Simulation summary

reaction Ru(dmpd)2* → Ru(dmpd)* + dmpd* on Ru(10-15) precovered with 1.2 dmpd per nm², 1.69 nm² cell, dmpd: 2,4-dimethylpentadienyl by optB88-vdW//rev-vdW-DF2 (remark: the same calculation in rev-vdW-DF2 missed its lab check on clean surfaces' barriers; an adsorbed state may be short-lived; a lower path may have been missed; the saddle is mainly another motion than the bond's breaking; DFT didn't follow the whole path) → intrinsic activation energy of the surface step, from the adsorbed reactant 0.10 eV